Calculated properties

Task: estimate the optB88-vdW//r2SCAN+rVV10 result for an inhibitor layer of aniline (bound by aniline + F* → C6H6N* + HF) on amorphous SiO2 with a surface F density of 4.1 nm⁻² (A = 1.45 nm² per cell) (remark: r2SCAN+rVV10 missed its lab check on layers' densities and losses; one patch of a glass that a learned potential made; the full layer is unfavourable at 200 °C and 100 Pa; the slab has a lower form; this layer may not form).
Answer: number of molecules per unit area at saturation (until sites run out or further molecules gain over 0.5 eV less than the first) 4.1 molecules per nm²

Task: estimate the r2SCAN+rVV10 result for an inhibitor layer of CF3C2H4SH (bound by CF3C2H4SH + OH* → C3H4SF3* + H2O) on amorphous Al2O3 with 7.2 OH per nm² (1.11 nm² cell) (remark: this method missed its lab check on layers' densities and losses; one patch of a glass that a learned potential made; the full layer is unfavourable at 200 °C and 100 Pa; the slab has a lower form).
Answer: number of molecules per unit area at saturation (until sites run out or further molecules gain over 0.5 eV less than the first) 2.7 molecules per nm²

Task: estimate the ωB97M-V//r2SCAN+rVV10 result for an inhibitor layer of octylphosphonic acid (bound by OctPO3H2 + NH2* → PC8H18O3* + NH3) on amorphous Si3N4 with 4.3 NH2 and 4.3 NH per nm² (1.16 nm² cell) (remark: r2SCAN+rVV10 missed its lab check on layers' densities and losses; one patch of a glass that a learned potential made; the slab has a lower form).
Answer: number of molecules per unit area at saturation (until sites run out or further molecules gain over 1.0 eV less than the first) 4.3 molecules per nm²

Q: What does optB88-vdW//r2SCAN+rVV10 give for an inhibitor layer of p-toluidine (bound by toluidine → C7H8N* + ½ H2) on clean (111) surface of copper (A = 1.48 nm² per cell) (remark: r2SCAN+rVV10 missed its lab check on layers' densities and losses)?
A: The number of molecules per unit area at saturation (until sites run out or further molecules gain over 0.5 eV less than the first) is 4.7 molecules per nm².

Task: estimate the RPBE//r2SCAN+rVV10 result for an inhibitor layer of tris(dimethylamino)(methyl)silane (bound by SiMe(NMe2)3 → SiC5H15N2* + C2H6N*) on clean (110) surface of molybdenum (A = 1.54 nm² per cell) (remark: r2SCAN+rVV10 missed its lab check on layers' densities and losses).
Answer: number of molecules per unit area at saturation (until sites run out or further molecules gain over 1.7 eV less than the first) 1.3 molecules per nm²